DFT results

* AlAuMgCa (C2/m, monoclinic), (001) surface plane, 7.6 Å slab: DFT-r2SCAN specific surface energy 1.0 J m⁻²
* CaPdCd (Pnma), (001) surface, 8.4 Å film: DFT-PBEsol work function φ 3.0 eV